Computed values

rhombohedral perovskite lanthanum aluminium oxide, nitrogen-fluorine pair (N(O)–F(O))
functional: r2SCAN meta-GGA
remark: the host may rearrange around F_O–N_O(+3)
(+4/+3) level relative to the valence band maximum: 0.13 eV

baddeleyite (zirconium(IV) oxide), strontium-chlorine pair (Sr(Zr)–Cl(O))
functional: r2SCAN meta-GGA
(+4/+3) level relative to the valence band maximum: -0.30 eV
(−1/−2) level relative to the valence band maximum: 4.24 eV